formula, symmetry, method, theoretical Eg [eV]
Fe2PtNi, I4/mmm, LAK, 0.00